Simulation summary

Task: estimate the DFT-HSE06 result for Sr on Hf's site next to W on Hf's site in HfZrO4 (Pc) (an ordered alloy) (remark: the host may rearrange around Sr_Hf–W_Hf(+3)).
Answer: μ_spin(q = +3) 1 μ_B

Task: estimate the r2SCAN with HSE06 band edges result for the Ga_{Al} defect in rhombohedral Al1 Ga1 P2 (R3m, No. 160) (at the allowed chemical potentials that minimize its formation energy).
Answer: formation energy E_f of the defect with charge 0 for a Fermi level at the top of the valence band -0.01 eV

Q: What does r2SCAN with HSE06 band edges give for the V_{Ga} defect in hexagonal Au1 Cu1 Ga2 O4 (P-6m2, No. 187) (at the allowed chemical potentials that minimize its formation energy)?
A: The formation energy E_f of the defect with charge 0 for a Fermi level at the top of the valence band is 3.51 eV, the formation energy E_f of the defect with charge -1 for a Fermi level at the top of the valence band is 3.57 eV, the formation energy E_f of the defect with charge -2 for a Fermi level at the top of the valence band is 3.80 eV and the formation energy E_f of the defect with charge -3 for a Fermi level at the top of the valence band is 4.40 eV.

Task: estimate the DFT-r2SCAN result for a (10-1) slab of monoclinic H6 K2 O10 Se1 Te1 (C2/c, No. 15) (K-terminated, with H beneath).
Answer: γ_surf 0.25 J/m²

Q: What does DFT-r2SCAN give for a (01-11) slab of trigonal La1 Nb7 O19 (P321, No. 150) (terminated by 3 O, with NbO2 beneath and, on the other side, O-terminated, with LaO2 beneath)?
A: The surface energy averaged over both terminations is 1.07 J/m² and the mean tensile surface stress averaged over in-plane directions is 0.6 N/m.

Task: estimate the DFT-HSE06 result for the F_{S} defect in stibnite Sb2S3 (Wyckoff 4c, x = 0.38, y = 0.25, z = 0.56) (remark: further charges may be stable).
Answer: transition level (+/−) above E_v 1.49 eV and transition level (+/−) below E_c 0.35 eV

Task: estimate the DFT-r2SCAN result for the (101) surface of CaSi3 (I4/mmm) (ending in half a plane of Si over Ca).
Answer: direction-averaged surface stress (tensile positive) 0.5 N/m

Q: What does r2SCAN+rVV10 with HSE06 band edges give for Ca vacancy in SrCaSe2 (P4/nmm)?
A: The zero-phonon line for electron capture in charge state -1 is 1.96 eV, the reorganization energy for electron capture by the q = -1 defect is 0.61 eV, the mean energy of the phonons coupled to electron capture by a center of charge -1 is 21 meV, the lower limit of the Huang-Rhys parameter for electron capture at q = -1 is 29.3, the classical activation energy for non-radiative electron capture by a centre of charge -1 is 0.76 eV and the emission peak energy for radiative electron capture in charge state -1 is 1.35 eV.